DFT results

r2SCAN predicts that TaKOCl4 (space group C2/m, monoclinic) has an optical dielectric constant of 3.35, a lowest optic-mode frequency ω_opt,min of -96 cm^-1, a top of the phonon spectrum at Γ with the LO–TO correction applied of 722 cm^-1, a largest principal refractive index of 1.94 and a maximum principal-axis Born charge Z* for Ta of 10.18 e.
r2SCAN gives Rb2TeI2Cl4 (space group C2/m, monoclinic) an optical dielectric constant of 3.92.
r2SCAN gives TaThLaO6 (space group P-62c, hexagonal) an optical dielectric constant of 4.31, a lowest optical phonon frequency at Γ of 61 cm^-1, a top of the phonon spectrum at Γ with the LO–TO correction applied of 766 cm^-1 and an average frequency of the IR-active modes of 146 cm^-1.
r2SCAN gives CaSrP2O7 (space group C2, monoclinic) an optical dielectric constant of 2.62, a lowest optical phonon frequency at Γ of 63 cm^-1 and a top of the phonon spectrum at Γ with the LO–TO correction applied of 1216 cm^-1.
r2SCAN predicts that barium perrhenate (space group I-4, tetragonal) has an optical dielectric constant of 2.75, a lowest optical phonon frequency at Γ of 54 cm^-1 and a top of the phonon spectrum at Γ with the LO–TO correction applied of 1005 cm^-1.
r2SCAN predicts that Sr2SiSeS3 (space group P21, monoclinic) has an optical dielectric constant of 4.43, a lowest optical phonon frequency at Γ of 67 cm^-1, a top of the phonon spectrum at Γ with the LO–TO correction applied of 560 cm^-1 and an average frequency of the IR-active modes of 100 cm^-1.
r2SCAN predicts that Al3CoO6 (space group R3, rhombohedral) has an optical dielectric constant of 4.14, a lowest optical phonon frequency at Γ of 312 cm^-1, a top of the phonon spectrum at Γ with the LO–TO correction applied of 839 cm^-1 and an average frequency of the IR-active modes of 490 cm^-1.
r2SCAN gives AlCsP2O7 (space group P21/c, monoclinic) an optical dielectric constant of 2.62.
r2SCAN predicts that HfLiNSe (space group Pmmn, orthorhombic) has an optical dielectric constant of 6.67.
r2SCAN gives LaBr4O2(ClO2) (space group Pc) an optical dielectric constant of 4.65.
r2SCAN gives NbCu2NaS4 (space group P-42m, tetragonal) an optical dielectric constant of 4.39.
r2SCAN gives Ruddlesden-Popper Sr2ZrO4 (space group I4/mmm) an optical dielectric constant of 3.88.
r2SCAN predicts that RbAlO2 (space group Fd-3m) has an optical dielectric constant of 2.66, a lowest optic-mode frequency ω_opt,min of -130 cm^-1 and a top of the phonon spectrum at Γ with the LO–TO correction applied of 991 cm^-1.
r2SCAN predicts that lithium thioantimonite (space group R3m, rhombohedral) has an optical dielectric constant of 4.93, a lowest optical phonon frequency at Γ of 120 cm^-1, a top of the phonon spectrum at Γ with the LO–TO correction applied of 442 cm^-1 and an average frequency of the IR-active modes of 233 cm^-1.
r2SCAN gives TaScS4 (space group P2, monoclinic) an optical dielectric constant of 7.95, a lowest optic-mode frequency ω_opt,min of 86 cm^-1, a top of the phonon spectrum at Γ with the LO–TO correction applied of 386 cm^-1, a largest principal refractive index of 3.08 and a maximum principal-axis Born charge Z* for Sc of 5.78 e.
r2SCAN gives CdK4As2 (space group R-3m, rhombohedral) an optical dielectric constant of 4.73.
r2SCAN gives barium bromide chloride (space group F-43m, cubic) an optical dielectric constant of 2.96.
HSE06 gives lead chlorofluoride (space group P-62m, hexagonal) an optical dielectric constant of 4.32, a lowest optic-mode frequency ω_opt,min of -83 cm^-1 and a frequency of the highest phonon mode of 257 cm^-1.
PBEsol gives double perovskite barium indium niobate an optical dielectric constant of 4.96, a lowest optical phonon frequency at Γ of -37 cm^-1 and a top of the phonon spectrum at Γ with the LO–TO correction applied of 793 cm^-1.
r2SCAN predicts that rock-salt SrO (space group Fm-3m) has an optical dielectric constant of 3.52, a lowest optical phonon frequency at Γ of 214 cm^-1 and a top of the phonon spectrum at Γ with the LO–TO correction applied of 470 cm^-1. Experiment gives SrO (Fm-3m) an electronic permittivity of 3.31 (NaCl type).
r2SCAN gives Li2BiInTe4 (space group I-42m) an optical dielectric constant of 10.99.
r2SCAN predicts that Cs2ZrSeCl4 (space group Cmcm) has an optical dielectric constant of 3.29, a lowest optic-mode frequency ω_opt,min of 29 cm^-1, a top of the phonon spectrum at Γ with the LO–TO correction applied of 310 cm^-1, a largest principal refractive index of 2.05 and a maximum principal-axis Born charge Z* for Zr of 7.66 e.
r2SCAN predicts that lithium cyanamide (space group I4/mmm, tetragonal) has an optical dielectric constant of 2.62, a lowest optical phonon frequency at Γ of 290 cm^-1 and a top of the phonon spectrum at Γ with the LO–TO correction applied of 2215 cm^-1.
HSE06 predicts that MoTiBi2O8 (space group C2, monoclinic) has an optical dielectric constant of 5.77, a lowest optical phonon frequency at Γ of -47 cm^-1 and a top of the phonon spectrum at Γ with the LO–TO correction applied of 886 cm^-1.
r2SCAN predicts that La2CI2 (space group R-3m) has an optical dielectric constant of 7.88.
r2SCAN gives AlBaNaH6 (space group F-43m, cubic) an optical dielectric constant of 3.63, a lowest optical phonon frequency at Γ of 90 cm^-1, a top of the phonon spectrum at Γ with the LO–TO correction applied of 1546 cm^-1 and an average frequency of the IR-active modes of 126 cm^-1.
r2SCAN predicts that TiCdCu2Se4 (space group I-42m, tetragonal) has an optical dielectric constant of 10.70.
r2SCAN predicts that SnWO4 (space group P213) has an optical dielectric constant of 4.25.
r2SCAN gives TiPaAlO6 (space group P312, trigonal) an optical dielectric constant of 5.12, a lowest optical phonon frequency at Γ of 155 cm^-1, a top of the phonon spectrum at Γ with the LO–TO correction applied of 788 cm^-1 and an average frequency of the IR-active modes of 221 cm^-1.
r2SCAN predicts that Hf3GeO8 (space group I-42m, tetragonal) has an optical dielectric constant of 4.52, a lowest optical phonon frequency at Γ of 89 cm^-1, a top of the phonon spectrum at Γ with the LO–TO correction applied of 795 cm^-1 and an average frequency of the IR-active modes of 168 cm^-1.
HSE06 predicts that Mg8H15F (space group Cm) has an optical dielectric constant of 2.43, a lowest optical phonon frequency at Γ of 34 cm^-1 and a top of the phonon spectrum at Γ with the LO–TO correction applied of 1466 cm^-1.
PBEsol gives niobium pentoxide (space group C2, monoclinic) an optical dielectric constant of 5.81, a lowest optical phonon frequency at Γ of 60 cm^-1, a top of the phonon spectrum at Γ with the LO–TO correction applied of 972 cm^-1, a maximum principal-axis Born charge Z* for Nb of 10.02 e and a largest principal refractive index of 2.42.